{"formula": "InP", "sg": "F4̄3m", "case": "interstitial-type Frank partial dislocation, b = 1/3⟨111⟩, ξ = ⟨110⟩, SF plane (111), best core geometry from the search, dipole configuration under periodic boundary conditions, core spacing 21 Å", "xc": "r2SCAN meta-GGA", "remark": "not checked against measurements; the cell has little or no gap, so it may not be converged", "smallest bond angle (at the In core) [degrees]": 82, "largest bond angle (at the In core) [degrees]": 138}
{"formula": "BN", "sg": "F4̄3m", "case": "30° partial dislocation of Shockley type, Burgers vector 1/6⟨112⟩, line along ⟨110⟩, glide plane (111), core structure: shuffle set, without the glide set's core column, dipole array with cores 12 Å apart", "xc": "r2SCAN meta-GGA", "remark": "not checked against measurements", "smallest bond angle (at the B core) [degrees]": 102, "largest bond angle (at the B core) [degrees]": 118, "lowest change in an atom's Voronoi volume from the bulk (at the B core) [%]": -4.3, "highest change in an atom's Voronoi volume from the bulk (at the B core) [%]": 29.9}
{"formula": "GaSb", "sg": "F4̄3m", "case": "90° partial dislocation of Shockley type, Burgers vector 1/6⟨112⟩, line along ⟨110⟩, glide plane (111), core structure: glide set, with the single-period reconstruction, dipole array with cores 21 Å apart", "xc": "r2SCAN meta-GGA", "remark": "not checked against measurements; the cell has little or no gap, so it may not be converged", "smallest bond angle (at the Ga core) [degrees]": 95, "largest bond angle (at the Ga core) [degrees]": 135}
{"formula": "SiC", "sg": "F4̄3m", "case": "Frank partial at the edge of a vacancy-type faulted loop, b = 1/3⟨111⟩, ξ = ⟨110⟩, SF plane (111), best core geometry from the search, dipole configuration under periodic boundary conditions, core spacing 13 Å", "xc": "r2SCAN meta-GGA", "remark": "not checked against measurements; the cell has little or no gap, so it may not be converged", "smallest bond angle (at the C core) [degrees]": 92, "largest bond angle (at the C core) [degrees]": 148}
{"formula": "InAs", "sg": "F-43m", "case": "90° Shockley partial, Burgers vector 1/6⟨112⟩, line along ⟨110⟩, glide plane (111), core structure: glide set, with the double-period reconstruction, dipole array with cores 21 Å apart", "xc": "r2SCAN meta-GGA", "remark": "not checked against measurements", "smallest bond angle (at the In core) [degrees]": 93, "largest bond angle (at the In core) [degrees]": 139, "lowest change in an atom's Voronoi volume from the bulk (at the In core) [%]": -4.3, "highest change in an atom's Voronoi volume from the bulk (at the In core) [%]": 7.2}
{"formula": "AlP", "sg": "F-43m", "case": "Frank partial of vacancy type, Burgers vector 1/3⟨111⟩, line along ⟨110⟩, fault plane (111), lowest core structure found, dipole array with cores 19 Å apart", "xc": "r2SCAN meta-GGA", "remark": "not checked against measurements", "smallest bond angle (at the Al core) [degrees]": 82, "largest bond angle (at the Al core) [degrees]": 140, "lowest change in an atom's Voronoi volume from the bulk (at the Al core) [%]": -7.9, "highest change in an atom's Voronoi volume from the bulk (at the Al core) [%]": 11.5}
{"formula": "ZnSe", "sg": "F-43m", "case": "Lomer edge dislocation, Burgers vector 1/2⟨110⟩, line along ⟨110⟩, glide plane (001), lowest core structure found, dipole array with cores 19 Å apart", "xc": "r2SCAN meta-GGA", "remark": "not checked against measurements; the crystal between the cell's cores is strongly sheared", "smallest bond angle (at the Zn core) [degrees]": 82, "largest bond angle (at the Zn core) [degrees]": 140, "lowest change in an atom's Voronoi volume from the bulk (at the Zn core) [%]": -7.8, "highest change in an atom's Voronoi volume from the bulk (at the Zn core) [%]": 22.0}
{"formula": "GaP", "sg": "F4̄3m", "case": "30° partial dislocation of Shockley type, Burgers vector 1/6⟨112⟩, line along ⟨110⟩, glide plane (111), core structure: glide set, with its core atoms paired along the line, dipole array with cores 19 Å apart", "xc": "r2SCAN meta-GGA", "remark": "not checked against measurements", "smallest bond angle (at the Ga core) [degrees]": 88, "largest bond angle (at the Ga core) [degrees]": 128, "lowest change in an atom's Voronoi volume from the bulk (at the Ga core) [%]": -4.7, "highest change in an atom's Voronoi volume from the bulk (at the Ga core) [%]": 8.5}